Simulation summary

[r²SCAN] hexagonal TaN (tantalum nitride) [P-62m], point defect Pd_Ta, most favorable crystallographically distinct site, rich conditions limited only by the pure elements or spontaneous vacancies, no other intermetallics or compounds included (remark: not checked against measurements; may not be converged with the cell's size): solution energy of Pd under Ta-rich conditions, relative to bulk Pd = 3.88 eV, solution energy of Pd under N-rich conditions, relative to bulk Pd = 1.18 eV
[optB86b-vdW on r2SCAN geometries] Re [P63/mmc], K on Re's site (remark: not checked against measurements; may not be converged with the cell's size): K defect formation energy (reference: elemental bulk K) = 7.45 eV
[r²SCAN] cubic NiSi2 (nickel disilicide) [Fm-3m], point defect Rh_Ni, chemical potentials bounded by the elemental phases or spontaneous vacancy formation, competing compounds not considered (remark: not checked against measurements): solution energy of Rh under Ni-rich conditions, relative to bulk Rh = -1.44 eV, solution energy of Rh under Si-rich conditions, relative to bulk Rh = -1.78 eV
[optB86b-vdW on r2SCAN geometries] PtAl2 [Fm-3m], La on Pt's site (remark: not checked against measurements): La impurity formation energy, referenced to bulk La and bulk Pt = 3.67 eV
[r2SCAN+rVV10 on r2SCAN geometries] additional germanium atom in the amorphous Zr2Al2O7 matrix, q = +2, E_F = E_g/2 above the VBM, average of the lowest-energy sites of all cells (remark: not checked against measurements; a learned potential made the glass): solution energy with respect to elemental bulk Ge = 0.98 eV, formation energy with μ_Ge set to the energy of an isolated Ge atom = -3.08 eV
[r2SCAN+rVV10 on r2SCAN geometries] extra Ni atom in organosilicate glass (SiCOH) with one methyl group to each Si, q = -1, E_F = E_g/2 above the VBM, average of the lowest-energy sites of all cells (remark: not checked against measurements; the glass is a bond-switching model): solution energy with respect to elemental bulk Ni = 4.83 eV, formation energy with μ_Ni set to the energy of an isolated Ni atom = -0.02 eV
[optB86b-vdW on r2SCAN geometries] MoP [P-6m2], V on Mo's site (remark: not checked against measurements): V impurity formation energy, referenced to bulk V and bulk Mo = -0.35 eV
[PBEsol on r2SCAN geometries] tetragonal Ru2Al3 [I4/mmm], point defect Y_Ru (remark: not checked against measurements): Y impurity formation energy, referenced to bulk Y and bulk Ru = 2.47 eV
[RPBE on r2SCAN geometries] cubic RhAl (rhodium aluminide) [Pm-3m], point defect K_Al (remark: not checked against measurements): K impurity formation energy, referenced to bulk K and bulk Al = 5.58 eV
[r²SCAN] cubic WN (tungsten mononitride) [Pm-3m], point defect Os_N (remark: not checked against measurements): dissolution energy of Os with bulk Os and N2 as reference states = 3.38 eV
[RPBE on rescaled r2SCAN geometries] orthorhombic RhSi (rhodium silicide) [Pnma], point defect Cl_i, lowest-energy site, Cl referenced to gas-phase Cl2 (remark: not checked against measurements): dissolution energy neglecting zero-point vibrations = 5.11 eV, ZPE-corrected solution energy (ZPE from r2SCAN) = 5.15 eV
[r²SCAN] additional ruthenium atom in the amorphous MgAl2O4 matrix, defect charge 0, energetically preferred site of each cell, arithmetic mean over cells (remark: not checked against measurements; a learned potential made the glass): solution energy with respect to elemental bulk Ru = 4.35 eV, formation energy with μ_Ru set to the energy of an isolated Ru atom = -1.92 eV
[PBEsol on r2SCAN geometries] hexagonal Ti2AlN [P6_3/mmc], point defect Hf_Ti (remark: not checked against measurements): Hf impurity formation energy, referenced to bulk Hf and bulk Ti = 0.49 eV
[r2SCAN+rVV10 on r2SCAN geometries] additional lanthanum atom in the amorphous Na2Si2O5 matrix, q = +1, E_F = E_g/2 above the VBM, average of the lowest-energy sites of all cells (remark: not checked against measurements; a learned potential made the glass): solution energy with respect to elemental bulk La = -2.99 eV, formation energy with μ_La set to the energy of an isolated La atom = -7.20 eV
[optB86b-vdW on r2SCAN geometries] hexagonal NbSi2 (niobium disilicide) [P6_222], point defect Pt_Si (remark: not checked against measurements): Pt impurity formation energy, referenced to bulk Pt and bulk Si = 0.78 eV
[RPBE on r2SCAN geometries] orthorhombic Mo2C (dimolybdenum carbide) [Pbcn], interstitial vanadium (remark: not checked against measurements): V defect formation energy (reference: elemental bulk V) = 4.04 eV
[optB86b-vdW on r2SCAN geometries] cubic ScAl [Pm-3m], point defect Be_Sc (remark: not checked against measurements; may not be converged with the cell's size): Be impurity formation energy, referenced to bulk Be and bulk Sc = 1.65 eV
[PBEsol on r2SCAN geometries] additional potassium atom in the amorphous Cu50Ta50 matrix, starting positions at the largest voids, after relaxation, mean over sites (remark: not checked against measurements; a learned potential made the glass): solution energy with respect to elemental bulk K = 4.24 eV, solution energy at the easiest hop's saddle against bulk K = 5.67 eV
[r²SCAN] hexagonal V2AlC (vanadium aluminum carbide) [P6_3/mmc], point defect Mg_Al (remark: not checked against measurements): Mg impurity formation energy, referenced to bulk Mg and bulk Al = 1.18 eV
[PBEsol on rescaled r2SCAN geometries] hexagonal Ti5Si3 (pentatitanium trisilicide) [P6_3/mcm], point defect C_i, minimum-energy position, CN = 6 (C–Ti), via dissociation of CH4 into dissolved C and free H2 (remark: not checked against measurements): dissolution energy neglecting zero-point vibrations = -0.71 eV, ZPE-corrected solution energy (ZPE from r2SCAN) = -1.26 eV
[DD-PBE0 on r2SCAN geometries] added Ta atom in a-SiN:H (H content 20 at.%), defect charge 0, energetically preferred site of each cell, arithmetic mean over cells (remark: not checked against measurements; the glass is a bond-switching model; the glass settled further in some cells): formation energy with μ_Ta set to the energy of an isolated Ta atom = -5.68 eV
[optB86b-vdW on r2SCAN geometries] trigonal V2N (divanadium nitride) [P-31m], point defect Ta_V, chemical potentials bounded by the elemental phases or spontaneous vacancy formation, competing compounds not considered (remark: not checked against measurements): solution energy of Ta under V-rich conditions, relative to bulk Ta = 0.46 eV, solution energy of Ta under N-rich conditions, relative to bulk Ta = -1.19 eV
[PBEsol on rescaled r2SCAN geometries] cubic IrAl [Pm-3m], argon trapped by the iridium vacancy, Ar with 8 Al and 6 Ir neighbors, including vacancy formation, chemical potentials from gaseous Ar and pure Ir (remark: not checked against measurements; the real crystal is probably full of vacancies, unlike this ideal one): dissolution energy neglecting zero-point vibrations = 7.85 eV, ZPE-corrected solution energy (ZPE from r2SCAN) = 7.89 eV
[RPBE on r2SCAN geometries] hexagonal Pd2Si (palladium silicide) [P-62m], point defect Ta_Pd, most favorable crystallographically distinct site, rich conditions limited only by the pure elements or spontaneous vacancies, no other intermetallics or compounds included (remark: not checked against measurements): solution energy of Ta under Pd-rich conditions, relative to bulk Ta = 1.10 eV, solution energy of Ta under Si-rich conditions, relative to bulk Ta = 0.11 eV
[RPBE on r2SCAN geometries] orthorhombic ZrSi2 (zirconium disilicide) [Cmcm], point defect Mo_Zr, chemical potentials bounded by the elemental phases or spontaneous vacancy formation, competing compounds not considered (remark: not checked against measurements): solution energy of Mo under Zr-rich conditions, relative to bulk Mo = 1.90 eV, solution energy of Mo under Si-rich conditions, relative to bulk Mo = 0.24 eV
[r²SCAN] additional iridium atom in the amorphous La2Si2O7 matrix, q = +2, E_F = E_g/2 above the VBM, average of the lowest-energy sites of all cells (remark: not checked against measurements; a learned potential made the glass): solution energy with respect to elemental bulk Ir = 3.51 eV, formation energy with μ_Ir set to the energy of an isolated Ir atom = -3.59 eV
[RPBE on r2SCAN geometries] cubic Mo3Si (trimolybdenum silicide) [Pm-3n], point defect Ag_Si, chemical potentials bounded by the elemental phases or spontaneous vacancy formation, competing compounds not considered (remark: not checked against measurements): solution energy of Ag under Mo-rich conditions, relative to bulk Ag = 1.47 eV, solution energy of Ag under Si-rich conditions, relative to bulk Ag = 2.69 eV
[r²SCAN] tetragonal MoSi2 (molybdenum disilicide) [I4/mmm], point defect Cr_Mo (remark: not checked against measurements; may not be converged with the cell's size): Cr impurity formation energy, referenced to bulk Cr and bulk Mo = 0.90 eV
[optB86b-vdW on r2SCAN geometries] trigonal W2C (tungsten semicarbide) [P-31m, No. 162], Mn substitutional on C, lowest-energy inequivalent site (remark: not checked against measurements): defect formation energy of dissolved Mn, carbon chemical potential from diamond, Mn from its bulk = 3.46 eV
[r2SCAN+rVV10 on rescaled r2SCAN geometries] VC [Fm-3m], B trapped at a vacancy of C, B next to 6 V, including the vacancy's formation, B taken from B2H6 with release of H2, removed C referred to the pure element (remark: not checked against measurements; run without spin, though r2SCAN would give the crystal moments): dissolution energy neglecting zero-point vibrations = 0.27 eV, ZPE-corrected solution energy (ZPE from r2SCAN) = -0.05 eV
[optB86b-vdW on r2SCAN geometries] tetragonal Ta4N3 [I4/mmm], point defect Sn_N, ordered-vacancy NaCl-type structure, most stable of the symmetry-inequivalent sites (remark: not checked against measurements): dissolution energy of Sn with bulk Sn and N2 as reference states = 10.35 eV
[r²SCAN] single La atom inserted into an amorphous SiCN:H network with 21 at.% H, q = +3, E_F = E_g/2 above the VBM, average of the lowest-energy sites of all cells (remark: not checked against measurements; the glass is a bond-switching model; the guest binds to a flaw of the glass in some cells; the glass settled further in some cells): solution energy with respect to elemental bulk La = -0.64 eV, formation energy with μ_La set to the energy of an isolated La atom = -4.56 eV